Calculated properties

1. PdPtMnTe6 (space group P312): PBEsol+SOC magnetic moment 0.30 μB/atom
2. MoRuCoAl (space group Pmmm), with the lattice vectors of TaRuCoAl: BEEF-vdW magnetic moment 0.43 μB/atom
3. MgPt2Ni (space group P4/mmm), AFM stacking of FM (100) layers: HSEsol magnetic moment 0.00 μB/atom
4. MnCo2Al (space group P4/mmm): OFR2 magnetic moment 1.02 μB/atom; vs expt.: MnCo2Al (phase not stated): saturation moment per atom = 0.99 μB (5 K, SQUID magnetometry)